Li2NbAsO6 in R3 was studied in SevenNet-0 (machine-learned potential), where its lowest zone-center optical phonon frequency (negative if imaginary) equals 109.1 cm-1.

ordered Hf0.6Zr0.4N in R-3m was studied in PET-OMat-S (machine-learned potential), where its lowest zone-center optical phonon frequency (negative if imaginary) equals 79.09 cm-1.

CsCl-type RuAl (-0.5% equibiaxial strain in (111)) was studied in PET-MAD-S 1.6 (machine-learned potential), where its lowest zone-center optical phonon frequency (negative if imaginary) equals 318.4 cm-1.

Within r2SCAN, C16 Zr2Fe (+1% [100] uniaxial strain) is found to have a lowest zone-center optical phonon frequency (negative if imaginary) of 77.79 cm-1.

CdVO3 in P4mm (on the lattice of PbVO3) was studied in PBEsol, where its lowest zone-center optical phonon frequency (negative if imaginary) equals 88.14 cm-1.

ordered Mg0.5Zn0.5O in P-4m2 (biaxially strained by +1% in the (001) plane, cell otherwise fixed) was studied in LDA, where its lowest zone-center optical phonon frequency (negative if imaginary) equals 186.2 cm-1.

ScAlO3 in R3c (+1.5% equibiaxial strain in (0001)) was studied in SevenNet-0 (machine-learned potential), where its lowest zone-center optical phonon frequency (negative if imaginary) equals 220.4 cm-1.

Within LDA, Ga2AlAs3 in Imm2 (biaxially strained by +2% in the (001) plane, cell otherwise fixed) is found to have a lowest zone-center optical phonon frequency (negative if imaginary) of 78.11 cm-1.

MgSnN2 in R3m (fixed MgGeN2 cell) was studied in PBE, where its lowest zone-center optical phonon frequency (negative if imaginary) equals 83.76 cm-1.

TiMoAl in F-43m was studied in MACE-MPA-0 (machine-learned potential), where its lowest zone-center optical phonon frequency (negative if imaginary) equals 142.5 cm-1.

Ga2AlBAs4 in P3m1 was studied in GFN1-xTB (tight binding), where its lowest zone-center optical phonon frequency (negative if imaginary) equals 33.13 cm-1.

Within GFN1-xTB (tight binding), In3PAs2 in P3m1 (-1% [0001] uniaxial strain) is found to have a lowest zone-center optical phonon frequency (negative if imaginary) of 17.59 cm-1.